* Cs2AuMnBr6 [I4/mmm], (100) surface, 15.4 Å film: r2SCAN E_vac − E_CBM 5.56 eV
* AgGaTe2(010) surface [P2_1/c], film 4.1 angstroms in thickness: PBEsol E_vac − E_CBM 3.64 eV